Calculations on the band of the Hf-Cl stretch of Cl bonded to Hf (mixed with the torsion of OH bonded to Si; 2 modes per cell) at the reacting site after the step O-H* + HfCl4 → O-HfCl3* + HCl on amorphous SiO2 with 4.1 OH per nm² (1.5 nm² cell) with rev-vdW-DF2 (remark: not checked against measurements; one small patch, and a learned potential made the glass; the product may have lower forms; less sure, as it couples to atoms that were held) yield an infrared intensity I⊥ (per cell, field perpendicular to the surface plane) of 27 km/mol.
Calculations on an In atom (bonded to 5 O; to 6 O without the defect; 2.99 Å from the defect) at interstitial H (charge -1; as a hydroxyl; nearest metals In at 2.5 Å, In at 2.6 Å, In at 2.6 Å, In at 2.7 Å and In at 3.0 Å) in non-crystalline In2O3 with r2SCAN meta-GGA (remark: not checked against measurements; a learned potential made the glass; it may ionize in a larger cell; metals trap two of the electrons, and in HSE06 such forms are almost never as stable as charge +1; includes a lasting rearrangement of the glass; without the cell's charged background, about 0.2 eV higher per unit of positive charge; with the core hole its sign may differ) yield an initial-state ΔBE(In 1s) vs. the In mean in the defect-free film of 0.06 eV and an initial-state chemical shift of the In 1s XPS binding energy from the same atom's defect-free value of 0.33 eV.
With DFT (PBEsol), we obtain for Nb randomly substituted for Sc in cubic scandium trialuminide (Pm-3m) (defect-to-lattice-site ratio 2.9:100, corresponding to 12% of the scandium positions) a root-mean-square displacement of atoms from their ideal lattice positions of 0.02 angstrom and a largest principal strain against the perfect crystal at equal volume, in any cell, uncertain by up to 2 points of 0.1 %.
With r2SCAN on r2SCAN+rVV10 geometries, we obtain for an O atom (in a molecule with no bond to the surface; bonded to 3 H; donating 3 H bonds to O) of intact adsorbed H2O on AlN(0001) with 75% OH and 25% H2O on the top-layer Al sites (1.00 nm⁻² coverage) (remark: the slab has an unscreened polarization field; the surface is metastable, as it has a lower form) a ground-state q_Bader(O) of -1.32 e, an O Bader charge (core-hole state, incl. hole charge) of -0.78 e and a screening electrons gained by the adsorbate with the core hole (Bader count, which overstates charge transfer) of 0.26.
Calculations on a free-standing 0.69 nm thick (100) film of NbAs (I41md) (4 atomic layers) with PBEsol on rescaled r2SCAN geometries (remark: functionals differ widely on its moments) yield a largest local magnetic moment on any atom of 0.00 μ_B.
With transition-state theory on HSE06-D3(BJ)//r2SCAN+rVV10, we obtain for the ligand transfer F* + CCl4 → Cl* + CFCl3, which hands Cl to a top Hf atom (originally bonded to 6 F) on HfF4 in the amorphous phase (surface unit cell of 1.39 nm²) (remark: r2SCAN+rVV10 missed its lab check on barriers; one site of one small amorphous model; the saddle may be that of another motion) a base-10 logarithm of the forward rate per unoccupied site in s⁻¹, from the gas at 1 Torr, 150 °C of -2.7, a base-10 logarithm of the forward rate per unoccupied site in s⁻¹, from the gas at 1 Torr, 250 °C of -1.9, a base-10 logarithm of the forward rate per unoccupied site in s⁻¹, from the gas at 1 Torr, 350 °C of -1.3, a log10 k_ads→TS (s⁻¹) at 150 °C, adsorbed state as reactant of 3.6, a log10 k_ads→TS (s⁻¹) at 250 °C, adsorbed state as reactant of 5.2 and a log10 k_ads→TS (s⁻¹) at 350 °C, adsorbed state as reactant of 6.3.
With harmonic transition-state theory on RPBE//rev-vdW-DF2, we obtain for the reaction CHCHNH2* → CHCHNH* + H* on Al-terminated NiAl(100) a log10(k1/s⁻¹), forward step, T = 200 °C of 3.0, a log10(k1/s⁻¹), forward step, T = 300 °C of 4.9, a log10(k1/s⁻¹), forward step, T = 400 °C of 6.2 and a log10(k_rev/s⁻¹) at 300 °C, per site at unit coverages of -0.4.
Calculations on self-trapped holes (a peroxide at charge +2) in amorphous In-Zn oxide (In:Zn = 5:1) (mean over sites at the top of the valence band) with HSE06 hybrid DFT (remark: a learned potential made the glass; not checked against measurements, and a related check on crystals missed) yield a transition level (2+/0) below Ec of 0.92 eV and a transition level (2+/0) above Ev of 0.99 eV.